Calculated properties

crystal & symmetry & theory & result & experiment \\
\hline
ordered Sc$_{0.75}$In$_{0.125}$Al$_{0.125}$N & Pmmm, no. 47 & DFT (PBE) & unit-cell edge length a 3.183 Å; length of lattice vector b 6.340 Å; c 9.036 Å & - \\
ScHO$_2$ & Cmc2$_1$, no. 36 & r2SCAN+D3(BJ) & unit-cell edge length a 3.249 Å; length of lattice vector b 12.78 Å; c 4.033 Å; density 3.093 g/cm3; mean distance to the closest neighbouring atom 1.536 Å; mean layer spacing 6.389 Å & ScHO2 (orthorhombic, Cmcm): density 3020 kg/m³ \\